Calculated properties

* K4La3NpS8 (R-3m): r²SCAN+rVV10 formation energy per atom -2.1 eV/atom
* BP3N6 (P21/c): DFT (r2SCAN) formation energy per atom -0.6 eV/atom
* Pt13B2 (No. 2): DFT (r2SCAN) formation energy per atom -0.1 eV/atom
* Li3MgHg2 (No. 164): DFT (r2SCAN) formation energy per atom -0.3 eV/atom
* Cu2Ag3Au8 (No. 10): DFT (r2SCAN) formation energy per atom 0.0 eV/atom
* LaYAu4 (C2/m): DFT (r2SCAN) formation energy per atom -0.9 eV/atom
* Ca2CuGe (No. 11): DFT (r2SCAN) formation energy per atom -0.5 eV/atom
* Cu3Au8Al2 (No. 65): DFT (r2SCAN) formation energy per atom -0.1 eV/atom
* NaTlNpCl6 (No. 163): r²SCAN+U formation energy per atom -1.9 eV/atom
* Sc4PtGa3 (No. 123): DFT (r2SCAN) formation energy per atom -0.8 eV/atom
* LiTaO2F2 (No. 14): DFT (r2SCAN) formation energy per atom -3.2 eV/atom
* Y2PdGe (P21/m): DFT (r2SCAN) formation energy per atom -1.0 eV/atom
* CaBe13 (No. 226): DFT (r2SCAN) formation energy per atom -0.1 eV/atom
* Ti6AgSb2 (No. 189): DFT (r2SCAN) formation energy per atom -0.3 eV/atom
* Y3Mg2C (No. 65): DFT (r2SCAN) formation energy per atom -0.2 eV/atom
* CaAu3 (No. 194): DFT (r2SCAN) formation energy per atom -0.6 eV/atom